First-principles data

At the SevenNet-l3i5 (machine-learned potential) level, the neutral H_i defect in Bi2Ba2S5 [C2/m] (supercell size: 36 atoms, reference: pure elements) shows a defect formation energy of 0.2 eV.
According to SCAN, the (11-20) facet of lithium chloride (LiCl) [P63/mmc] (film thickness 10.6 Å) has a valence band maximum below the vacuum level of 8.3 eV.
At the r2SCAN meta-GGA level, the Ga_Hg defect in Zn2HgCdTe4 [Cm] (sublattice concentration 1/4) shows a substitution energy of 0.4 eV.
According to r2SCAN+rVV10, a neutral Br vacancy in InSb2O4Br [P4/mmm] (32-atom cell, from the pure elements) has a defect formation energy of 3.1 eV.